Computed values

La4SeS3 in Pm-3m / DFT-PBEsol / volume: 25.2 Å³/atom
Pb2CdTeSe2 in C2, #5 / DFT (r2SCAN) / volume: 29.2 Å³/atom
MnFe2MgN in P4/mmm / DFT (r2SCAN) / volume: 12.1 Å³/atom
Co2Ni3 in R-3m / DFT-PBEsol / volume: 10.4 Å³/atom
Rh3CuGa4 in P4/mmm, #123 / DFT-PBEsol / volume: 13.4 Å³/atom
RuCo2NiAl4 in P4/mmm, #123 / PET-OMat-S (machine-learned potential) / volume: 12.3 Å³/atom
CuAl6 in Fmmm, #69 / EAM (force field) / volume: 16.0 Å³/atom
Cd2Zn6SeS5Te2 in Cm, #8 / PET-OMat-S (machine-learned potential) / volume: 24.3 Å³/atom
NbAuAl in P6_3/mmc, #194 / MACE-MPA-0 (machine-learned potential) / volume: 16.8 Å³/atom
Pt2In3 in P-3m1, #164 / MACE-MPA-0 (machine-learned potential) / volume: 20.7 Å³/atom
Sb2Se5 in C2/m, #12 / DFT (LDA) / volume: 28.6 Å³/atom
MgLa2 in Cmcm, #63 / MACE-MPA-0 (machine-learned potential) / volume: 32.9 Å³/atom